Simulation summary

| Compound | Symmetry | Theory | Remark | Highest optical phonon frequency at Γ [cm⁻¹] |
|---|---|---|---|---|
| cubic ScPt2Zn | #225 | PET-MAD-S 1.6 (machine-learned potential) | without LO-TO splitting | 243 |
| SrPdIn | P-62m | DFT (PBEsol) | without LO-TO splitting | 146 |
| trigonal SrMoTeO6 | #149 | HSE06 hybrid DFT | without LO-TO splitting | 727 |
| cubic LiNbRuPb | #216 | PET-OMat-S+D3(BJ) (machine-learned potential) | without LO-TO splitting | 394 |
| tetragonal Mn2Cu3Al | #99 | PET-OMat-S (machine-learned potential) | without LO-TO splitting | 294 |
| monoclinic B5P3As2 | #5 | GFN1-xTB (tight binding) | without LO-TO splitting | 755 |
| MnFe5Al4 | P4/mmm | DFT-LDA | doubtful; without LO-TO splitting | 376 |
| MgCdY6Si4 | P4/mmm | MACE-MPA-0 (machine-learned potential) | without LO-TO splitting | 239 |
| hexagonal Ti3Cu2Ga3 | #189 | MACE-MPA-0 (machine-learned potential) | without LO-TO splitting | 252 |
| orthorhombic HfWZr2Si4 | #25 | HSE06 hybrid DFT | without LO-TO splitting | 399 |
| rhombohedral PdAgSn6 | #148 | MACE-MPA-0 (machine-learned potential) | without LO-TO splitting | 161 |
| tetragonal Ca6SnSiO2 | #123 | SG4 | without LO-TO splitting | 362 |